DFT results

Calculations on the In_Ga defect (site 1 of 3) in Ga3Al4P6As in #8 (substituted fraction x = 1/9) with r2SCAN+rVV10 yield a substitution energy of 0.4 eV.
Calculations on Cu substituting for Pt (site 3 of 5) in RuPt12Pd3 in P4/mmm (1 in 24) with DFT (PBEsol) yield a substitution energy of -0.2 eV.
Calculations on the Pb_In defect (site 2 of 3) in In3Al5P6As2 in #6 (substituted fraction x = 1/6) with r2SCAN+rVV10 (remark: doubtful: it includes the strain energy of another functional's geometry) yield a substitution energy of 1.8 eV.
Calculations on N substituting for O (site 2 of 3) in HfTi3O8 in Immm (1 in 32) with r2SCAN meta-GGA yield a substitution energy of 5.1 eV.
With PET-OMAD-S (machine-learned potential), we obtain for the Sb_P defect (next to 3 Hf, 1 Sc and 2 Y) in YScHf2P4 in #10 (substituted fraction x = 1/16) a substitution energy of 2.0 eV.
Calculations on the Zn_Ag defect in AgAuS2 in #2 (substituted fraction x = 1/9) with r2SCAN meta-GGA yield a substitution energy of -0.5 eV.
With r2SCAN meta-GGA, we obtain for the Ru_Fe defect (next to 2 Al and 12 Fe) in Fe3Al in #123 (substituted fraction x = 1/24) a substitution energy of 0.3 eV.
Calculations on Pd substituting for Rh in Y4Rh in I-42d (1 in 6) with r2SCAN meta-GGA (remark: doubtful) yield a substitution energy of 0.4 eV.